Computed values

Mn on Ti's site in anatase TiO2 in I41/amd (charge +1, spin 2, about Cs symmetry, nucleus: O with 1 Mn at 1.88 Å and 2 Ti at 1.95 Å, 1.88 Å from the atom with the most spin) was studied in r2SCAN on HSE06 geometries (remark: a lower, rearranged state exists; a state with opposed spins is lower; the ground state is unsure), where its ¹⁷O quadrupolar coupling constant C$_{Q}$ equals 2.80 MHz and its local spin population from Voronoi analysis equals 0.020 electrons.
Within r2SCAN on HSE06 geometries, Si on Al's site next to Si on Al's site in α-Al2O3 in R-3c (charge -1, spin 1/2, about C3 symmetry, nucleus: O with 1 Si at 1.79 Å and 3 Al at 1.85 to 2.03 Å, 1.79 Å from the atom with the most spin, mean of 3 alike) (remark: this charge is never the stable one) is found to have a ¹⁷O quadrupolar coupling constant C$_{Q}$ of 1.88 MHz and a local spin population from Voronoi analysis of 0.069 electrons.
Within r2SCAN on HSE06 geometries, Al on Hf's site next to La on Hf's site in monoclinic HfO2 in P21/c (charge -1, spin 1/2, about C1 symmetry, nucleus: O with 3 Hf at 2.05 to 2.12 Å, 4.76 Å from the atom with the most spin) (remark: this charge is never the stable one) is found to have a ¹⁷O quadrupolar coupling constant C$_{Q}$ of -0.51 MHz and a local spin population from Voronoi analysis of 0.022 electrons.
Within r2SCAN on HSE06 geometries, Zr on Y's site in cubic Y2O3 in Ia-3 (charge 0, spin 1/2, on the Y site with 6 O at a mean 2.28 Å, about C3 symmetry, nucleus: O with 4 Y at 2.25 to 2.32 Å, 5.75 Å from the atom with the most spin, mean of 3 alike) is found to have a ¹⁷O quadrupolar coupling constant C$_{Q}$ of -1.09 MHz and a local spin population from Voronoi analysis of 0.002 electrons.
Ni on Hf's site in HfSiO4 in I41/amd (charge 0, spin 1, about C1 symmetry, nucleus: O with 1 Si at 1.61 Å, 1 Ni at 2.04 Å and 1 Hf at 2.21 Å, 2.04 Å from the atom with the most spin) was studied in r2SCAN on HSE06 geometries, where its ¹⁷O quadrupolar coupling constant C$_{Q}$ equals 3.20 MHz and its local spin population from Voronoi analysis equals 0.036 electrons.
$\mathrm{Pt_{Zr}}$ in monoclinic zirconium(IV) oxide in P2$_{1}$/c, monoclinic (charge +2, spin 1, about C1 symmetry, nucleus: O with 3 Zr at 2.05 to 2.20 Å, 2.76 Å from the atom with the most spin) was studied in DD-PBE0 on HSE06 geometries (remark: a lower, rearranged state exists; the sign means little, as η is near 1), where its ¹⁷O quadrupolar coupling constant C$_{Q}$ equals 1.15 MHz.
Within r2SCAN on HSE06 geometries, $\mathrm{Ta_{Hf}}$–$\mathrm{La_{Hf}}$ in hafnium zirconate in Pc, monoclinic (polar orthorhombic phase, Hf and Zr in alternate (001) planes, charge +1, spin 1/2, about C1 symmetry, nucleus: O with 1 O at 2.08 Å, 1 Hf at 2.10 Å, 1 Zr at 2.10 Å and 1 La at 2.32 Å, with the most spin) (remark: a lower, rearranged state exists) is found to have a ¹⁷O quadrupolar coupling constant C$_{Q}$ of -7.97 MHz and a local spin population from Voronoi analysis of 0.486 electrons.
$\mathrm{W_{Ga}}$ in indium gallium zinc oxide in P2/m, monoclinic (Ga and Zn ordered in rows, charge +2, spin 1/2, about Cs symmetry, nucleus: O with 1 W at 1.93 Å and 3 In at 2.29 to 2.32 Å, 1.93 Å from the atom with the most spin) was studied in r2SCAN on HSE06 geometries (remark: sensitive to the k-mesh), where its ¹⁷O quadrupolar coupling constant C$_{Q}$ equals 1.08 MHz and its local spin population from Voronoi analysis equals 0.061 electrons.
La on Zr's site in ZrSiO4 in I41/amd (charge 0, spin 1/2, about C1 symmetry, nucleus: O with 1 Si at 1.65 Å and 1 Zr at 2.11 Å, with the most spin) was studied in r2SCAN on HSE06 geometries (remark: the defect's images may have set the spin's place), where its ¹⁷O quadrupolar coupling constant C$_{Q}$ equals -7.66 MHz and its local spin population from Voronoi analysis equals 0.489 electrons.
$\mathrm{Na_{i}}$–$\mathrm{Al_{Si}}$ in quartz (silicon(IV) oxide) in P3$_{2}$21, trigonal (charge -1, spin 1/2, about C1 symmetry, nucleus: O with 2 Si at 1.60 to 1.61 Å, 3.83 Å from the atom with the most spin) was studied in r2SCAN on HSE06 geometries (remark: this charge is never the stable one), where its ¹⁷O quadrupolar coupling constant C$_{Q}$ equals -5.14 MHz and its local spin population from Voronoi analysis equals 0.028 electrons.
$\mathrm{Cr_{Sn}}$ in tetragonal rutile tin(IV) oxide (charge 0, spin 1, about D2h symmetry, nucleus: O with 3 Sn at 2.05 to 2.07 Å, 3.8 Å from the atom with the most spin, mean of 4 alike) was studied in r2SCAN on HSE06 geometries, where its ¹⁷O quadrupolar coupling constant C$_{Q}$ equals 6.28 MHz and its local spin population from Voronoi analysis equals 0.004 electrons.
Within r2SCAN on HSE06 geometries, $\mathrm{Cr_{La}}$ in A-lanthanum sesquioxide (charge -1, spin 2, about C1 symmetry, nucleus: O with 1 Cr at 2.11 Å and 5 La at 2.67 to 2.97 Å, 2.11 Å from the atom with the most spin) is found to have a ¹⁷O quadrupolar coupling constant C$_{Q}$ of -2.12 MHz and a local spin population from Voronoi analysis of 0.033 electrons.
Within r2SCAN on HSE06 geometries, $\mathrm{N_{O}}$–$\mathrm{Ga_{In}}$ in c-diindium trioxide (charge +3, spin 1, on the In site with 6 O at a mean 2.19 Å, about C1 symmetry, nucleus: O with 1 N at 1.25 Å and 2 In at 2.44 to 2.48 Å, 1.25 Å from the atom with the most spin) (remark: the ground state is unsure) is found to have a ¹⁷O quadrupolar coupling constant C$_{Q}$ of -6.98 MHz and a local spin population from Voronoi analysis of 0.605 electrons.
$\mathrm{Ge_{Ga}}$–$\mathrm{C_{O}}$ in beta-gallium sesquioxide (charge 0, spin 1/2, on the Ga site with 4 O at a mean 1.84 Å and the O site with 3 Ga at a mean 1.87 Å, about C1 symmetry, nucleus: O with 1 Ge at 1.79 Å and 2 Ga at 1.98 to 2.03 Å, 2.97 Å from the atom with the most spin) was studied in DD-PBE0 on HSE06 geometries (remark: the sign means little, as η is near 1), where its ¹⁷O quadrupolar coupling constant C$_{Q}$ equals 5.54 MHz.
$\mathrm{Vac_{O}}$–$\mathrm{Ga_{Mg}}$ in magnesium monoxide (charge 0, spin 1/2, about C4v symmetry, nucleus: O with 6 Mg at 2.10 to 2.11 Å, 4.51 Å from the atom with the most spin, mean of 4 alike) was studied in r2SCAN on HSE06 geometries (remark: the sign means little, as η is near 1), where its ¹⁷O quadrupolar coupling constant C$_{Q}$ equals -0.20 MHz.
Tc on Zn's site in wurtzite ZnO in P63mc (charge +2, spin 1/2, about Cs symmetry, nucleus: O with 3 Zn at 1.95 to 1.97 Å and 1 Tc at 2.15 Å, 2.15 Å from the atom with the most spin) was studied in hybrid DFT (HSE06) (remark: the ground state is unsure), where its ¹⁷O quadrupolar coupling constant C$_{Q}$ equals 0.67 MHz, its asymmetry parameter η equals 0.89, its local spin population from Voronoi analysis equals 0.011 electrons and its l = 1 component of the spin population in the atom's PAW sphere equals -0.001 electrons.